EuTmCuS3 in Cmcm by r2SCAN -> total magnetization excluding the 4f moments of thulium 7 μB per formula unit, magnetization μ_0M (Tm-4f moments not included) 0.66 T